1. nickel disilicide (Fm-3m, #225), carbon trapped by the silicon vacancy, C with 4 Si neighbors, one Ni vacates its site to form the antisite Ni_Si: r2SCAN closest C-Si contact 1.81 Å, d(C–V_Ni) with the vacancy at the nearest ideal Ni site 1.04 Å